PBE gives Fe6 Ge6 Hf1 (P6/mmm, hexagonal) a magnetic moment of 0.8 μB per atom.
PBE gives As2 Sb2 Zn4 Zr1 (P4/mmm, tetragonal) (+3% biaxial strain in the (001) plane, other dimensions held) (remark: doubtful) an energy relative to the unstrained cell of 15.49 meV/atom.